First-principles data

| Formula | Symmetry | Case | Functional | Remark | Result |
|---|---|---|---|---|---|
| HfSn3O8 | P2 | on the lattice of HfTi3O8 | DFT (PBEsol) | doubtful | reciprocal of the direction-averaged inverse hole effective mass 2.442 m_0 |
| FePtB2 | Amm2, No. 38 | - | r2SCAN meta-GGA | doubtful: it includes the strain energy of another functional's geometry | E_form 0.0 eV/atom |